ScGa2Al (#164), (20-21) surface plane / r2SCAN meta-GGA / surface energy per unit area 1.04 J m⁻²
KPt3Ga4 (P4/mmm), (102) surface / r2SCAN meta-GGA / surface energy per unit area 0.71 J m⁻²
Y2AlSi (#11) / r2SCAN meta-GGA / shear modulus μ 57 GPa / Young's modulus 137 GPa
NaGaGe2Se6 (#9) / r2SCAN+rVV10 / formation energy per atom -0.60 eV per atom
Pd7In (Fm-3m) / DFT-LDA / compression modulus 211 GPa
Rh7AsP3 (#139) / DFT (PBEsol) / mean atomic volume 15.0 A^3/atom
AsS3 (#155) / r2SCAN+rVV10 / magnetic moment per atom 0.00 μB/atom
Cu2SiO3 (#194) / HSE06 hybrid DFT / mean atomic volume 21.8 A^3/atom
Mn7Ni8Al5 (I4/mmm), neutral Mn vacancy, Mn-rich / r2SCAN meta-GGA / E_form 1.27 eV
LaNi2Si2 (#139) / r2SCAN, from the Fermi surface / mean intraband plasma frequency 4.61 eV
CaTh2N3F (#166) / HSE06 hybrid DFT / theoretical energy gap 2.24 eV
LaMnTi2O6 (#26), neutral V_O / r2SCAN meta-GGA / net moment change per monovacancy (ΔM_vac) 0.06 μB
CaHfTeO6 (#33), (310) surface plane / r2SCAN meta-GGA / surface energy per unit area 1.36 J m⁻²
Ta2WC3 (R-3m), (01-18) surface / r2SCAN meta-GGA / work function φ 3.91 eV
Sc2HfTaRu4 (R-3m) / r2SCAN meta-GGA / compression modulus 200 GPa
RaNbO3 (#194) / r2SCAN+rVV10 / shear modulus μ 80 GPa / Young's modulus 206 GPa
V2Mo2O11 (#2), Li_i / r2SCAN meta-GGA / effective volume of one added lithium atom 6.5 Å3 / Δμ_tot of the cell upon incorporation of a single Li atom 0.00 μB
Na2Si2Se5 (Cmcm) / HSE06 hybrid DFT / theoretical lowest direct bandgap 3.54 eV / theoretical fundamental gap including spin–orbit effects 3.46 eV
Ba2Cd3O5 (#12) / r2SCAN meta-GGA / mean atomic volume 16.4 A^3/atom
vanadium monosulfide (#44) / r2SCAN meta-GGA / formation energy per atom -0.94 eV per atom; vs measured: VS (B8, P63/mmc): formation enthalpy = -188 kJ/mol (298 K)
Ac4Sb3F3 (#166) / r2SCAN meta-GGA / compression modulus 62 GPa
In2GeTe (P-4m2) / r2SCAN+rVV10 / formation energy per atom -0.20 eV per atom
CuZn2NiS4 (I-42m), (111) surface / r2SCAN meta-GGA / surface energy per unit area 0.67 J m⁻²
Cs6Pb5InBr18 (#2), (011) surface plane / r2SCAN meta-GGA / surface energy per unit area 0.15 J m⁻²